{"formula": "SnHf₂SiO₈", "sg": "No. 12", "xc": "DFT-PBEsol", "formation energy [eV atom⁻¹]": -2.88}
{"formula": "GeVAsO6", "sg": "P312", "xc": "DFT-HSE06", "calculated lowest direct bandgap [eV]": 0.920, "reciprocal of the direction-averaged inverse hole effective mass [m_0]": 0.550}
{"formula": "GaAlB₂P₄", "sg": "No. 6", "case": "-1.6% equibiaxial strain in (100)", "xc": "DFT-PBEsol", "remark": "without LO-TO splitting", "ω_max(Γ) [cm⁻¹]": 735}
{"formula": "Cs₂CdCl₂Br₂", "sg": "No. 139", "xc": "DFT (LDA)", "calculated bandgap energy [eV]": 2.78}